Simulation summary

Calculations on gaseous Ge(NHMe)(NEtMe)⁻ (doublet, anion of: (ethylmethylamido)(methylamido)germanium) with ωB97X-D3(BJ) (remark: the ion is at best metastable) yield a shortest distance from the central germanium atom to a ligand nitrogen atom of 1.936 Å, a longest Ge–N distance from the central atom to a ligand of 1.941 Å and an angle N-Ge-N of 94 deg.